Computed values

Compound & Symmetry & Method & Bulk modulus B$_{0}$ [GPa] \\
\hline
Fe3Ni3Pt2 & Pmmm & r2SCAN meta-GGA & 209 \\